Compound, Space group, Functional, Electron effective mass [electron masses]
BeCd3Zn6S10, Pm, r²SCAN, 0.20